| compound | system | functional | remark | result |
|---|---|---|---|---|
| splitting of chemisorbed CH3C(CH3)NCHCHN into adsorbed CH3C(CH2)NCHCHN and a hydrogen adatom on Al-terminated NiAl(100) | - | harmonic transition-state theory on rev-vdW-DF2 | this method missed its lab check on barriers | base-10 logarithm of the forward reaction rate constant in s⁻¹ at 200 °C 2.8; base-10 logarithm of the forward reaction rate constant in s⁻¹ at 300 °C 4.7; base-10 logarithm of the forward reaction rate constant in s⁻¹ at 400 °C 6.0; log10 of the reverse rate coefficient in s⁻¹ per surface site at 300 °C, for unit coverages of the reacting species -0.4 |
| the reaction CH2CHCH* → CHCHCH* + H* on Al/Cu-terminated θ-CuAl2(101) | - | harmonic transition-state theory on optB88-vdW//rev-vdW-DF2 | the same calculation in rev-vdW-DF2 missed its lab check on barriers; the surface itself rearranges | base-10 logarithm of the forward reaction rate constant in s⁻¹ at 200 °C 1.3; base-10 logarithm of the forward reaction rate constant in s⁻¹ at 300 °C 3.3; base-10 logarithm of the forward reaction rate constant in s⁻¹ at 400 °C 4.8; log10 of the reverse rate coefficient in s⁻¹ per surface site at 300 °C, for unit coverages of the reacting species 4.8 |
| reaction AlH3(N(CH3)3)* → AlH3* + N(CH3)3* on Rh(111) precovered with 1.3 hfac per nm² | 1.57 nm² cell, hfac: hexafluoroacetylacetonate | harmonic transition-state theory on rev-vdW-DF2 | this method missed its lab check on clean surfaces' barriers; it may split as it lands; only an estimate, as no saddle converged; may be too fast, as any rise to the separated fragments isn't counted | base-10 logarithm of the forward reaction rate constant in s⁻¹ at 200 °C -12.4; base-10 logarithm of the forward reaction rate constant in s⁻¹ at 300 °C -7.7; base-10 logarithm of the forward reaction rate constant in s⁻¹ at 400 °C -4.3 |
| cyclo[CHCHCHCHCHCHCHCH]* → cyclo[CCHCHCHCHCHCHCH]* + H* step on η2-CuAl(001) (Al/Cu termination, axes b < c < a) | - | harmonic transition-state theory on rev-vdW-DF2 | this method missed its lab check on barriers; a much lower path may exist | base-10 logarithm of the forward reaction rate constant in s⁻¹ at 200 °C -4.1; base-10 logarithm of the forward reaction rate constant in s⁻¹ at 300 °C -1.0; base-10 logarithm of the forward reaction rate constant in s⁻¹ at 400 °C 1.2; log10 of the reverse rate coefficient in s⁻¹ per surface site at 300 °C, for unit coverages of the reacting species 3.6; log10 of the reaction probability per gas-surface collision at 300 °C 0.0 |
| the reaction Co(CH2CHCH2)(CO)3* → Co(CH2CHCH2)(CO)2* + CO* on Si-terminated CoSi2(111) precovered with 8.1 H per nm² | 1.49 nm² cell | harmonic transition-state theory on rev-vdW-DF2 | this method missed its lab check on clean surfaces' barriers; the layer has a lower arrangement that the search missed; may be too fast, as any rise to the separated fragments isn't counted | base-10 logarithm of the forward reaction rate constant in s⁻¹ at 200 °C 10.8; base-10 logarithm of the forward reaction rate constant in s⁻¹ at 300 °C 11.1; base-10 logarithm of the forward reaction rate constant in s⁻¹ at 400 °C 11.4 |
| the reaction SiFI* → SiF* + I* on Si-terminated HfSi(210) (axes b < c < a) | - | harmonic transition-state theory on RPBE//rev-vdW-DF2 | - | base-10 logarithm of the forward reaction rate constant in s⁻¹ at 200 °C 7.2; base-10 logarithm of the forward reaction rate constant in s⁻¹ at 300 °C 8.2; base-10 logarithm of the forward reaction rate constant in s⁻¹ at 400 °C 8.9; log10 of the reverse rate coefficient in s⁻¹ per surface site at 300 °C, for unit coverages of the reacting species 8.8 |
| surface reaction HCN_ads → CH_ads + N_ads on Ir(111) with 3.9 × 10¹⁴ cm⁻² of preadsorbed N | 1.03 nm² of surface per periodic cell | harmonic transition-state theory on r2SCAN+rVV10//rev-vdW-DF2 | the same calculation in rev-vdW-DF2 missed its lab check on clean surfaces' barriers; the barrier may be too high, as the path starts above the reactants' lowest state; the layer rearranges into a higher form than its reference, and a lower one may exist | base-10 logarithm of the forward reaction rate constant in s⁻¹ at 200 °C -1.5; base-10 logarithm of the forward reaction rate constant in s⁻¹ at 300 °C 0.8; base-10 logarithm of the forward reaction rate constant in s⁻¹ at 400 °C 2.4; log10 of the reverse rate coefficient in s⁻¹ per surface site at 300 °C, for unit coverages of the reacting species -1.5 |
| reaction Ti(N(CH3)2)2Cl2* → Ti(N(CH3)2)2Cl* + Cl* on Al-terminated Al3Ti(110) precovered with 17.1 Al per nm² | 1.4 nm² of surface per periodic cell | harmonic transition-state theory on r2SCAN+rVV10//rev-vdW-DF2 | the same calculation in rev-vdW-DF2 missed its lab check on clean surfaces' barriers; may be too fast, as any rise to the separated fragments isn't counted | base-10 logarithm of the forward reaction rate constant in s⁻¹ at 200 °C 8.9; base-10 logarithm of the forward reaction rate constant in s⁻¹ at 300 °C 9.7; base-10 logarithm of the forward reaction rate constant in s⁻¹ at 400 °C 10.2; log10 of the reaction probability per gas-surface collision at 300 °C -2.3 |
| reaction Hf(CH3)2Cp2* → Hf(CH3)Cp2* + CH3* on Hf/N-terminated HfN(100) | - | harmonic transition-state theory on RPBE//rev-vdW-DF2 | an adsorbed state has a lower form, perhaps behind a barrier; the reactant is unbound in this method, so this means little | base-10 logarithm of the forward reaction rate constant in s⁻¹ at 200 °C 0.3; base-10 logarithm of the forward reaction rate constant in s⁻¹ at 300 °C 2.3; base-10 logarithm of the forward reaction rate constant in s⁻¹ at 400 °C 3.7 |
| the reaction SiH2I2* → SiHI2* + H* on Si-terminated tetragonal MoSi2(112) precovered with 4.0 N(CH3)2 per nm² | 1.24 nm² cell | harmonic transition-state theory on optB88-vdW//rev-vdW-DF2 | the same calculation in rev-vdW-DF2 missed its lab check on clean surfaces' barriers | base-10 logarithm of the forward reaction rate constant in s⁻¹ at 200 °C 2.3; base-10 logarithm of the forward reaction rate constant in s⁻¹ at 300 °C 4.0; base-10 logarithm of the forward reaction rate constant in s⁻¹ at 400 °C 5.2; base-10 logarithm of the reaction probability per incident gas molecule at 300 °C, if not blocked by the layer -8.2 |
| splitting of chemisorbed AlH2F into adsorbed AlH2 and a fluorine adatom on Al-terminated Ni2Al3(10-11) | - | harmonic transition-state theory on rev-vdW-DF2 | this method missed its lab check on barriers | base-10 logarithm of the forward reaction rate constant in s⁻¹ at 200 °C 8.7; base-10 logarithm of the forward reaction rate constant in s⁻¹ at 300 °C 9.4; base-10 logarithm of the forward reaction rate constant in s⁻¹ at 400 °C 9.9; log10 of the reverse rate coefficient in s⁻¹ per surface site at 300 °C, for unit coverages of the reacting species 10.0; log10 of the reaction probability per gas-surface collision at 300 °C 0.0 |
| dissociation of adsorbed Si3H8 into adsorbed SiH3SiHSiH3 and H on the Cl-covered, Si-terminated Mo3Si(110) surface (8.9 Cl nm⁻²) | 1.35 nm² of surface per periodic cell | harmonic transition-state theory on r2SCAN+rVV10//rev-vdW-DF2 | the same calculation in rev-vdW-DF2 missed its lab check on clean surfaces' barriers; the saddle has no imaginary mode on a rigid slab; the layer rearranges into a higher form than its reference, and a lower one may exist; the barrier may be too low, as DFT didn't follow the whole path; the saddle is mainly another motion than the bond's breaking | base-10 logarithm of the forward reaction rate constant in s⁻¹ at 200 °C -15.5; base-10 logarithm of the forward reaction rate constant in s⁻¹ at 300 °C -11.1; base-10 logarithm of the forward reaction rate constant in s⁻¹ at 400 °C -8.1; base-10 logarithm of the reaction probability per incident gas molecule at 300 °C, if not blocked by the layer -23.9 |
| the reaction SiH3N(C(CH3)(NCH3))(CH3)* → SiH2N(C(CH3)(NCH3))(CH3)* + H* on Ni/Si-terminated NiSi(010) (axes b < a < c) | - | harmonic transition-state theory on optB88-vdW//rev-vdW-DF2 | the same calculation in rev-vdW-DF2 missed its lab check on barriers; it probably has a faster way to split | base-10 logarithm of the forward reaction rate constant in s⁻¹ at 200 °C 12.6; base-10 logarithm of the forward reaction rate constant in s⁻¹ at 300 °C 12.6; base-10 logarithm of the forward reaction rate constant in s⁻¹ at 400 °C 12.6; log10 of the reverse rate coefficient in s⁻¹ per surface site at 300 °C, for unit coverages of the reacting species 5.3; log10 of the reaction probability per gas-surface collision at 300 °C 0.0 |
| AlCl3* → AlCl2* + Cl* on Al3Ta(110), Al-terminated, 8.6 CH3O nm⁻² precoverage | 1.4 nm² of surface per periodic cell | harmonic transition-state theory on RPBE//rev-vdW-DF2 | the surface itself rearranges; the layer rearranges into a lower form than its reference; it may split as it lands; the saddle has no imaginary mode on a rigid slab; counts from the reactant's rearranged layer; the top may be too high, as its layer is in a higher form than the reactant's; may be too fast, as any rise to the separated fragments isn't counted; the reactant is unbound in this method, so this means little | base-10 logarithm of the forward reaction rate constant in s⁻¹ at 200 °C -25.5; base-10 logarithm of the forward reaction rate constant in s⁻¹ at 300 °C -19.3; base-10 logarithm of the forward reaction rate constant in s⁻¹ at 400 °C -14.9 |
| reaction SiF2CH3* → SiFCH3* + F* on Si-terminated ZrSi2(021) (axes c < a < b) | - | harmonic transition-state theory on RPBE//rev-vdW-DF2 | - | base-10 logarithm of the forward reaction rate constant in s⁻¹ at 200 °C -0.9; base-10 logarithm of the forward reaction rate constant in s⁻¹ at 300 °C 1.4; base-10 logarithm of the forward reaction rate constant in s⁻¹ at 400 °C 3.0; log10 of the reverse rate coefficient in s⁻¹ per surface site at 300 °C, for unit coverages of the reacting species 1.8 |
| reaction Ti(CH3CH(CH3)O)4* → Ti(CH3CH(CH3)O)3(CH3C(CH3)O)* + H* on Si-terminated C54-TiSi2(111) precovered with 3.3 N(CH3)2 per nm² | 1.82 nm² of surface per periodic cell | harmonic transition-state theory on RPBE//rev-vdW-DF2 | may be too fast, as any rise to the separated fragments isn't counted; the reactant is unbound in this method, so this means little | base-10 logarithm of the forward reaction rate constant in s⁻¹ at 200 °C -3.1; base-10 logarithm of the forward reaction rate constant in s⁻¹ at 300 °C -0.2; base-10 logarithm of the forward reaction rate constant in s⁻¹ at 400 °C 1.9 |
| Ta(CH3O)2(NH2)* → Ta(CH3O)2* + NH2* on the N-terminated ε-TaN(10-11) surface | - | harmonic transition-state theory on r2SCAN+rVV10//rev-vdW-DF2 | the same calculation in rev-vdW-DF2 missed its lab check on barriers | base-10 logarithm of the forward reaction rate constant in s⁻¹ at 200 °C 6.9; base-10 logarithm of the forward reaction rate constant in s⁻¹ at 300 °C 8.2; base-10 logarithm of the forward reaction rate constant in s⁻¹ at 400 °C 9.1; log10 of the reverse rate coefficient in s⁻¹ per surface site at 300 °C, for unit coverages of the reacting species 3.3 |
| the reaction CH3CH(CH3)OH* → CH3CH(CH2)OH* + H* on Mo(110) precovered with 3.6 PF3 per nm² | 1.12 nm² cell | harmonic transition-state theory on RPBE//rev-vdW-DF2 | may be too fast, as any rise to the separated fragments isn't counted | base-10 logarithm of the forward reaction rate constant in s⁻¹ at 200 °C 3.7; base-10 logarithm of the forward reaction rate constant in s⁻¹ at 300 °C 5.2; base-10 logarithm of the forward reaction rate constant in s⁻¹ at 400 °C 6.2 |
| the reaction Ru(cyclo[CCHCHCHCHCH])(tmm)* → Ru(tmm)* + cyclo[CCHCHCHCHCH]* on Ru(0001) | tmm: trimethylenemethane | harmonic transition-state theory on rev-vdW-DF2 | this method missed its lab check on barriers; an adsorbate's ring lies on the surface, and has nearly left its metal | base-10 logarithm of the forward reaction rate constant in s⁻¹ at 200 °C 4.1; base-10 logarithm of the forward reaction rate constant in s⁻¹ at 300 °C 5.7; base-10 logarithm of the forward reaction rate constant in s⁻¹ at 400 °C 6.8 |
| splitting of chemisorbed SiI2CH3 into adsorbed SiICH3 and an iodine adatom on Si-terminated Mo5Si3(110) | - | harmonic transition-state theory on optB88-vdW//rev-vdW-DF2 | the same calculation in rev-vdW-DF2 missed its lab check on barriers | base-10 logarithm of the forward reaction rate constant in s⁻¹ at 200 °C 10.7; base-10 logarithm of the forward reaction rate constant in s⁻¹ at 300 °C 11.0; base-10 logarithm of the forward reaction rate constant in s⁻¹ at 400 °C 11.2; log10 of the reverse rate coefficient in s⁻¹ per surface site at 300 °C, for unit coverages of the reacting species 0.7 |
| elementary step CCHCHCHC* → CCHCCHC* + H* on the Si-terminated (210) surface of TiSi (cell with b < c < a) | - | harmonic transition-state theory on rev-vdW-DF2 | this method missed its lab check on barriers | base-10 logarithm of the forward reaction rate constant in s⁻¹ at 200 °C 2.8; base-10 logarithm of the forward reaction rate constant in s⁻¹ at 300 °C 4.6; base-10 logarithm of the forward reaction rate constant in s⁻¹ at 400 °C 5.9; log10 of the reverse rate coefficient in s⁻¹ per surface site at 300 °C, for unit coverages of the reacting species 6.2 |
| reaction Zr(MeCp)2* + H* → Zr(MeCp)* + MeCpH* on Al-terminated D023-ZrAl3(110) | MeCpH: 1-methylcyclopentadiene | harmonic transition-state theory on rev-vdW-DF2 | this method missed its lab check on barriers; the saddle is only one stage's, and another may be higher; DFT didn't follow the whole path; an earlier saddle may be higher | log10(kf/s⁻¹) at 200 °C, per site at unit coverages 5.1; log10(kf/s⁻¹) at 300 °C, per site at unit coverages 6.5; log10(kf/s⁻¹) at 400 °C, per site at unit coverages 7.4; log10 of the reverse rate coefficient in s⁻¹ per surface site at 300 °C, for unit coverages of the reacting species 6.9 |
| cleavage of SiH2I2* into SiHI2* and H* on CsCl-structured RuSi(110) with Ru/Si termination and 14.4 preadsorbed Si per nm² | 0.97 nm² of surface per periodic cell | harmonic transition-state theory on rev-vdW-DF2 | this method missed its lab check on clean surfaces' barriers; the surface itself rearranges | base-10 logarithm of the forward reaction rate constant in s⁻¹ at 200 °C 7.7; base-10 logarithm of the forward reaction rate constant in s⁻¹ at 300 °C 8.5; base-10 logarithm of the forward reaction rate constant in s⁻¹ at 400 °C 9.1; log10 of the reverse rate coefficient in s⁻¹ per surface site at 300 °C, for unit coverages of the reacting species 3.6; log10 of the reaction probability per gas-surface collision at 300 °C -3.8 |
| the reaction RhCl3* → RhCl2* + Cl* on Al/Rh-terminated RhAl(110) precovered with 7.9 CH3 per nm² | 1.01 nm² cell | harmonic transition-state theory on rev-vdW-DF2 | this method missed its lab check on clean surfaces' barriers; an adsorbed state may be short-lived; may be too fast, as any rise to the separated fragments isn't counted | base-10 logarithm of the forward reaction rate constant in s⁻¹ at 200 °C 7.7; base-10 logarithm of the forward reaction rate constant in s⁻¹ at 300 °C 8.6; base-10 logarithm of the forward reaction rate constant in s⁻¹ at 400 °C 9.2 |